Computed values

Ta4WMoC6 (P3m1) / TPSS / computed energy band gap 0.00 eV
ScIn2GaO6 (R3) / LDA / computed energy band gap 2.43 eV
SnGe (F-43m), +3% biaxial strain in the (001) plane, other dimensions held / GGA-PBEsol / computed energy band gap 0.00 eV
InGaAl2N4 (Cm), +1% biaxial strain parallel to (001) / HSE06@PBE / computed energy band gap 2.89 eV